Sn<sub>2</sub>Sb<sub>2</sub>Se<sub>5</sub> (space group P-3m1) | B3PW91 | theoretical widest gap near the Fermi level 0.850 eV | theoretical gap between filled and empty levels 0.850 eV
SrPbSe<sub>2</sub> (space group P4/mmm), bismuth-for-lead substitution, 1 in 8 | HSE06 | theoretical gap between filled and empty levels 0.000 eV
Ti4Cu2O (space group Fd-3m), Zn substituting for Cu, 1 in 8 | AM05 | density of states within about 0.4 eV of the Fermi level 0.944 states/eV per atom | net spin moment of the cell 0.093 μB | largest spin moment on one atom 0.007 μB
PdAgO<sub>2</sub>(1 0 0) (space group C2/m), 11.5 Å film | HSE06 | ionization potential 4.7 eV
MoCo<sub>3</sub>Ni<sub>4</sub>(1 0 0) (space group I4/mmm), 5.2 Å film | PBEsol | density of states within about 0.2 eV of the Fermi level 1.464 states/eV per atom | spin polarisation near the Fermi level -45.82 % | largest spin moment on one atom 1.873 μB
Sr2ScO3F (space group P4/nmm), (100) surface, 4.0 Å film | r²SCAN+D3(BJ)-ATM (remark: doubtful: it includes the strain energy of another functional's geometry) | surface energy 0.9 J/m²
Rb2Sr4Bi2O9F (space group Cm), far pair | HSE06 | theoretical gap between filled and empty levels 1.445 eV
HfPd<sub>4</sub>In<sub>3</sub>(1 0 0) (space group I4/mmm), 11.6 Å film | PBEsol | work function 4.5 eV
Ag<sub>2</sub>HgSiS<sub>4</sub> (space group I-42m) | HLE17 | mean electron mass 0.25 electron masses
zeta-Fe2N-type tungsten semicarbide, phosphorus-for-carbon substitution, 12.5% P | r²SCAN | density of states within about 0.4 eV of the Fermi level 0.490 states/eV per atom
Cd<sub>2</sub>ZnWO<sub>6</sub> (space group P2<sub>1</sub>/c), mercury-for-zinc substitution, 1 in 4 | HSE06 | substitution energy 3.3 eV
HfO2 (space group C2/m), (110) surface, 8.9 Å film | r²SCAN | surface energy 1.0 J/m²
Ti2AlC MAX phase (space group P63/mmc), Ir substituting for Al, 1 in 8 | PBEsol | substitution energy 0.7 eV
Ti<sub>5</sub>Co<sub>4</sub>Cu (space group P4/mmm) | EAM (force field) | volume 14 Å³ per atom
CrCuAl (space group P4/nmm), neutral Cu vacancy, 24-atom cell | PBEsol | density of states within about 0.4 eV of the Fermi level 0.503 states/eV per atom
thortveitite-type manganese(II) pyroarsenate(1 1 0), 10.4 Å film | r²SCAN+rVV10 (remark: not the ground state; doubtful: the result may have an error that comes from the set-up or the analysis) | largest spin moment on one atom 4.405 μB